Simulation summary

## OH-terminated m-HfO2(-111) (terminal OH: 2.3 nm⁻², bridging OH: 2.3 nm⁻²), surface Hf atom (bonded to 6 O, and to As of the adsorbate; 1.9 Å below the adsorbate-free surface's top heavy atom) beside intact adsorbed AsH3, coverage 0.76 per nm²
PBEsol ΔSCF on r²SCAN+rVV10 geometries results
remark: its lab check passed, but had no case like this; its calibration, in a metal, may not carry over; less sure for a transition metal in a compound
core-level Hf 4f7/2 binding energy (from the vacuum level of the adsorbate-free surface, calibrated to one measured line): 21.07 eV